DFT results

r2SCAN+rVV10//rev-vdW-DF2 run on the reaction PH3* → PH2* + H* on Rh(211) (remark: not checked against measurements; the slab's lower magnetic state isn't used) finished: reaction energy (each species adsorbed separately) = -1.08 eV
RPBE//r2SCAN+rVV10 run on TiN(111), with a full layer of O in the places of the next N, and H on one O in three, etch step *Ti + *OH + HBr(g) → *Ti-Br + H2O(g) (HBr turning OH into H2O), cell area 0.93 nm² (remark: not checked against measurements) finished: reaction energy (from the separated reactants to the separated products) = 0.18 eV